Calculated properties

formula & system & method & remark & result \\
\hline
low-density a-InGaZnO4 (ρ = 4.75 g/cm³) & O atom (bonded to 2 In, 1 Ga and 1 Zn at 1.89 to 2.23 Å), defect-free quenched configuration #8 & r2SCAN & such values missed their lab check; a learned potential made the glass & ¹⁷O quadrupolar coupling constant C_Q -1.52 MHz; asymmetry parameter η of the electric field gradient tensor 0.11 \\
amorphous SiO2 with a surface OH density of 4.1 nm⁻² & surface O atom (bonded to H and Si, and to Hf of the adsorbate; donating an H bond to O; 0.4 Å below the adsorbate-free surface's top heavy atom; one of 2 alike) beside intact adsorbed HfI4, θ = 0.69 nm⁻² & r2SCAN ΔSCF on r2SCAN+rVV10 geometries & its lab check passed, but had no case like this; one small patch, and a learned potential made the glass; the surface is metastable, as it has a lower form & O 1s XPS binding energy referred to the vacuum level of the surface before adsorption and calibrated to a single measured peak 538.57 eV; O 1s CLS relative to the substrate component 0.37 eV; ΔBE_initial(O 1s) vs. substrate peak 0.56 eV; final-state contribution to the O 1s core-level shift relative to the substrate peak -0.19 eV \\